Simulation summary

crystal & space group & system & functional & remark & result \\
\hline
Ti$_3$AlC & Pm-3m, cubic & Mg-for-Al substitution (Mg$_{Al}$), 1 in every 8 substituted & DFT-HSE06 & doubtful: it includes the strain energy of another functional's geometry & energy of substitution 1.21 eV \\
Li$_5$AgO$_4$ & C2/m, monoclinic & - & N12-SX & - & optical absorption threshold at 10 per micron 3.881 eV; reflectivity R(λ = 589 nm) 11.68 %; refractive index n (λ = 589 nm) 2.038; extinction coefficient at 589 nm 0.000; refractive index n (λ = 193 nm) 1.275; extinction coefficient at 193 nm 1.005 \\
Bi$_3$SbS$_2$Se$_2$Te$_2$ & Pm, monoclinic & - & r²SCAN+D3(BJ) & - & electron band mass 0.17 m0 \\
RbBrF$_6$ & R-3m, rhombohedral & (11-20) face, t$_{film}$ = 11.7 Å & SevenNet-l3i5 (machine-learned potential) & - & surface energy 0.04 J m⁻² \\